Calculated properties

compound  space group  system  theory  work function [eV]
BaPt5  P6/mmm, hexagonal  (10-11) slab, Pt-terminated, with BaPt2 beneath  r2SCAN meta-GGA  3.97
Ti3Ni4P4  Pm  (001) surface, ending in half a plane of P over Ni, Ni, P and Ti  r2SCAN meta-GGA  4.85
VSn2  Fddd, orthorhombic  (010) slab, Sn-terminated, with V2Sn2 beneath  r2SCAN meta-GGA  4.12
half-Heusler HfPdSn  F-43m, cubic  (100) slab, terminated by a half layer of Pd, with HfSn beneath  r2SCAN meta-GGA  3.76
Y6Al2O  Fm-3m, cubic  (110) slab, terminated by 4 Y, with Y2Al2O beneath  r2SCAN meta-GGA  3.00
Pt2AuZn4  Cmmm  (001) surface, ending in AuZn2 over Pt2Zn2  r2SCAN meta-GGA  4.69
LaRh2Ge2  I4/mmm  (001) surface, ending in Ge over 2 Rh  r2SCAN meta-GGA  4.58
Sr3BiO6  R-3, rhombohedral  (11-20) slab, terminated by O (out of SrO), with O, 2 Sr, O, O, Sr, O, SrO and 2 O beneath  r2SCAN meta-GGA  4.40
In4GeS3  I4/mmm  (001) surface, ending in In2GeS over In2S2  r2SCAN meta-GGA  4.09
CaLaSn  I4/mmm, tetragonal  (103) slab, Ca-terminated, with La beneath  r2SCAN meta-GGA  2.43
YNi4Si  Cmmm, orthorhombic  (001) slab, YNi2-terminated, with Ni2Si beneath  r2SCAN meta-GGA  4.21
β-Y5Mg24  -  (100) slab, terminated by a half layer of Mg, with 4 Mg beneath  r2SCAN meta-GGA  3.49